Computed values

DFT (PBEsol) gives Cd2YAsO6 (space group R3) a θD from elastic constants of 474.4 K.
PET-MAD-S 1.6 (machine-learned potential) predicts that InGa2Al2As5 (space group Imm2) has a θD from elastic constants of 319.7 K.
DFT (PBEsol) gives NbCu3Se3Te (space group R3m) a θD from elastic constants of 242.0 K.
GFN1-xTB (tight binding) gives AlGa3As3Sb (space group Amm2) a θD from elastic constants of 261.9 K.
DFT (PBEsol) gives In4CdP4S (space group R3m) a θD from elastic constants of 279.9 K.
PET-OMAD-S (machine-learned potential) predicts that Cs4IF3 (space group Pm-3m) has a θD from elastic constants of 139.1 K.
DFT (PBEsol) gives InNbTi2 (space group P4/mmm) a θD from elastic constants of 354.2 K.
DFT (PBEsol) predicts that BaSr4N2Te2 (space group C2/m) has a θD from elastic constants of 196.6 K.
DFT (PBEsol) gives InRhIrTi (space group I-4m2) a θD from elastic constants of 363.1 K.
DFT (PBEsol) predicts that Al2GaLu2N5 (space group I-4m2) has a θD from elastic constants of 387.1 K.
DFT (PBEsol) gives zinc silicate (space group P-3m1) a θD from elastic constants of 393.8 K. As measured, Zn2SiO4 (willemite, R-3) has a Debye temperature of 815 K (298 K, calorimetric, effective value from heat capacity at room temperature).
DFT (PBEsol) predicts that RhIrSr2N2 (space group Pmmm) has a θD from elastic constants of 338.4 K.
SevenNet-l3i5 (machine-learned potential) predicts that AlIn4N4As (space group Imm2) has a θD from elastic constants of 327.3 K.
DFT (PBEsol) predicts that Sr4P2ClBr (space group P2/m) has a θD from elastic constants of 251.6 K.
GFN1-xTB (tight binding) predicts that Ga5P2As3 (space group C2) has a θD from elastic constants of 312.0 K.
DFT (PBEsol) gives Ti2Si3C5 (space group Imm2) a θD from elastic constants of 760.4 K.
DFT (PBEsol) gives TlHI2 (space group I4/mcm) a θD from elastic constants of 112.1 K.
DFT (PBEsol) predicts that Al9WTi2 (space group Fmmm) has a θD from elastic constants of 616.2 K.
r2SCAN meta-GGA predicts that GaNbO4 (space group C2/m) has a θD from elastic constants of 526.4 K.
HSE06 hybrid DFT gives K4SiCN4 (space group C2/m) a θD from elastic constants of 267.2 K.
DFT (PBEsol) predicts that TaPd2Pt (space group P4/mmm) has a θD from elastic constants of 277.3 K.
DFT (PBEsol) gives Li6SbAs (space group P-3m1) (2 + 2 superlattice) a θD from elastic constants of 387.9 K.
r2SCAN meta-GGA gives HfNiGe (space group Pnma) a θD from elastic constants of 387.3 K.
DFT (PBEsol) predicts that Mg2ZrO4 (space group Imma) has a θD from elastic constants of 599.0 K.